DFT results

[hybrid DFT (HSE06)] monoclinic ZrO2 (P2_1/c), La_Zr-V_O associate, charge 0, spin 1/2, on the O site with 3 Zr at a mean 2.09 Å, about C1 symmetry, nucleus: O with 3 Zr at 2.09 to 2.16 Å and 1 La at 3.13 Å, 4.63 Å from the atom with the most spin: smallest-magnitude principal value of the ¹⁷O hyperfine tensor = -3.62 MHz, intermediate-magnitude principal value of the ¹⁷O hyperfine tensor = -3.67 MHz, ¹⁷O principal hyperfine coupling constant (largest in magnitude) = -9.92 MHz, core-polarization contribution to the ¹⁷O isotropic hyperfine coupling constant = 1.28 MHz
[hybrid DFT (HSE06)] monoclinic HfO2 (P21/c), Pd on Hf's site, charge -3, spin 1/2, about C1 symmetry, nucleus: O with 3 Hf at 2.11 to 2.16 Å and 1 Pd at 2.26 Å, 2.26 Å from the atom with the most spin: smallest-magnitude principal value of the ¹⁷O hyperfine tensor = -42.3 MHz, intermediate-magnitude principal value of the ¹⁷O hyperfine tensor = -42.7 MHz, ¹⁷O principal hyperfine coupling constant (largest in magnitude) = -78.2 MHz, core-polarization contribution to the ¹⁷O isotropic hyperfine coupling constant = 9.04 MHz
[hybrid DFT (HSE06)] alpha-Al2O3 (R-3c), C on Al's site next to Y on Al's site, charge 0, spin 1/2, about C1 symmetry, nucleus: O with 1 C at 1.38 Å, 2 Al at 1.94 to 2.17 Å and 1 Y at 2.29 Å, 1.38 Å from the atom with the most spin: smallest-magnitude principal value of the ¹⁷O hyperfine tensor = 0.20 MHz, intermediate-magnitude principal value of the ¹⁷O hyperfine tensor = -2.16 MHz, ¹⁷O principal hyperfine coupling constant (largest in magnitude) = -45.2 MHz, core-polarization contribution to the ¹⁷O isotropic hyperfine coupling constant = 9.42 MHz